compound; case; method; remark; segregation energy from the eighth atomic layer to the top atomic layer (negative if favourable) [eV]; segregation energy from the eighth atomic layer to the second atomic layer (a fourfold site next to two anions) (negative if favourable) [eV]; segregation energy from the eighth atomic layer to the second atomic layer (a threefold site next to one anion) (negative if favourable) [eV]; segregation energy from the eighth atomic layer to the fourth atomic layer (negative if favourable) [eV]; segregation energy from the eighth atomic layer to the sixth atomic layer (negative if favourable) [eV]
clean GaAs(001)-c(4×4)β, strained by +3.0% in its plane; neutral C atom on As's site, 1.35 nm² cell; r2SCAN+rVV10; "this method missed its lab check; may include the trapping of the dopant's carrier"; -0.01; -0.22; -0.14; -0.50; 0.00